Calculated properties

Task: estimate the DFT-r2SCAN result for NbCrPt6 (No. 123).
Answer: lattice parameter a 3.945 angstrom and length of lattice vector c 7.871 angstrom

Task: estimate the DFT-r2SCAN result for a neutral Kr interstitial defect (Kr_i) in CsCdTlCl6 (No. 149) (relative to the pure elements, supercell of 27 atoms).
Answer: formation energy E_f 0.4 eV

Q: What does DFT-HSE06 give for Cu2Sb2O2SSe (No. 99)?
A: The atomic volume is 16 A^3/atom.

Q: What does SCAN give for ordered GeSe0.5Te0.5 (No. 26)?
A: The mh* (harmonic average over directions) is 0.471 m0.

Task: estimate the HSE12s result for the (001) surface of MgRuO4 (P21/c) (5.0 Å film).
Answer: calculated band gap 1.6 eV

Q: What does r2SCAN+SOC give for neutral Mo on the W site (Mo_W) (next to 7 Mo and 1 W) in ordered W0.1875Mo0.8125 (No. 38) (supercell size: 32 atoms, chemical potential limit: Mo-rich) (remark: doubtful: it includes the strain energy of another functional's geometry)?
A: The formation energy E_f is 0.0 eV.

Q: What does MACE-MPA-0 (machine-learned potential) give for a FeNi5(010) slab (No. 65) (thickness t = 5.2 Å)?
A: The γ_surf is 2.1 J m⁻².

Task: estimate the DFT-PBEsol result for an Y2PdGe(010) slab (No. 11) (thickness t = 12.8 Å).
Answer: workfunction 3.4 eV

Task: estimate the rVV10 result for CuAsO2 (No. 2).
Answer: atomic volume 15 A^3/atom

Task: estimate the r2SCAN+rVV10 result for the (001) surface of IrNi (I41/amd) (7.5 Å film).
Answer: workfunction 5.5 eV

Task: estimate the DFT-r2SCAN result for Ga at the Mg position (Ga_Mg) in MgGeAs2 (No. 122) (on 1 of 8 sublattice sites).
Answer: energy of substitution 1.3 eV

Task: estimate the r2SCAN+rVV10 result for a Fr4RbBr5(100) slab (No. 71) (thickness t = 10.2 Å).
Answer: valence band maximum below the vacuum level 5.5 eV

Q: What does r2SCAN+SOC give for a Ta2W(001) slab (No. 139) (thickness t = 4.9 Å)?
A: The calculated band gap is 0.0 eV.

Task: estimate the DFT-PBEsol result for S at the Se position (S_Se) in BeAg2SiSe4 (No. 82) (on 1 of 16 sublattice sites).
Answer: calculated largest spacing between adjacent energy levels near the Fermi level 1.319 eV and calculated energy of the lowest unoccupied state relative to the highest occupied state 1.319 eV

Experiment gives undoped Mg2SiO4 (forsterite, Pnma) a band gap of 8.7 eV (300 K, normal-incidence specular reflectance).
Q: What does DFT-HSE06 give for Sr substituting for Mg in Mg2SiO4 (Fd-3m) (1 in 8)?
A: The calculated largest spacing between adjacent energy levels near the Fermi level is 5.768 eV and the calculated energy of the lowest unoccupied state relative to the highest occupied state is 5.768 eV.

Q: What does DFT-HSE06 give for La3LuO6 (R-3)?
A: The calculated largest spacing between adjacent energy levels near the Fermi level is 5.342 eV and the calculated energy of the lowest unoccupied state relative to the highest occupied state is 5.342 eV.

Task: estimate the DFT-PBEsol result for SrMg2Rh (Cmcm) (remark: without LO-TO splitting).
Answer: ω_max(Γ) 274 cm⁻¹

Q: What does HSE12s give for a Rb3O4F(100) slab (No. 139) (thickness t = 10.1 Å) (remark: doubtful: it includes the strain energy of another functional's geometry)?
A: The γ_surf is 0.0 J m⁻².

Task: estimate the DFT-PBEsol result for the neutral Sn self-interstitial (Sn_i) in BaCuSn (No. 194) (periodic cell with 24 atoms) (remark: doubtful: a label or description may not fit the structure that was computed).
Answer: density of states within about 0.4 eV of the Fermi energy 0.596 states/eV per atom

Task: estimate the DFT-HSE06 result for ordered CdPbP0.5As1.5 (No. 5).
Answer: enthalpy of formation 0.0 eV/atom

Q: What does DFT-r2SCAN give for Pt9Ge5As (No. 11) (mid pair)?
A: The density of states within about 0.4 eV of the Fermi energy is 0.363 states/eV per atom.

Task: estimate the DFT-r2SCAN result for a NiSn2(010) slab (No. 62) (thickness t = 4.0 Å).
Answer: workfunction 4.5 eV

Q: What does DFT (LDA) give for ordered Zn2MgIn0.5Ga0.5 (No. 2) (remark: doubtful: it includes the strain energy of another functional's geometry)?
A: The ΔE_mix vs. C2/m Zn2GaMg and C2/m Zn2InMg is 7.926 meV/atom.

Task: estimate the DFT-HSE06 result for a LiUN2(001) slab (No. 141) (thickness t = 11.0 Å) (remark: doubtful).
Answer: calculated band gap 1.6 eV